Calculated properties

compound; space group; case; functional; remark; result
monoclinic Nb2CoAl4; Cm, monoclinic; (001)-layered antiferromagnetic order; r2SCAN+rVV10; doubtful: it includes the strain energy of another functional's geometry; E − E(FM start) 3.38 meV per Co atom
monoclinic WPtS2Se2; Pm, monoclinic; -; vdW-DF-cx; -; density of states within about 0.2 eV of the Fermi energy 0.596 states/eV per atom
tetragonal Ni3PdPt4Pb4; I4mm, tetragonal; -3% equibiaxial strain in (100); TM; -; calculated band gap 0.00 eV
C14H8Se2; P21/c; at 3 GPa; HSE06+D3; -; calculated band gap 2.95 eV